Computed values

hexagonal Y₂O₃ in P-3m1, no. 164, Ba_{Y}, 1 out of 18; r2SCAN; substitution energy: 5.67 eV
SnSSe in P6₃mc, no. 186, 2D form, 3-layer stack; PBE0@PBE (remark: doubtful); electron affinity: 5.41 eV
Pd2Te2SeS in P21, (100) surface, 6.1 Å film; BEEF-vdW; ionization potential: 5.20 eV
Si₆C₅Ge in C222, no. 21, Si_{Ge}×, calculated in a cell of 48 atoms; HSE06 (remark: doubtful: the cell isn't fully relaxed); theoretical widest gap near the Fermi level: 0.906 eV; theoretical gap between filled and empty levels: 0.906 eV